First-principles data

Crystal	Space group	Functional	Theoretical band gap [eV]
rhombohedral Lu3GaO6	R3, rhombohedral	GGA-PBE	3.92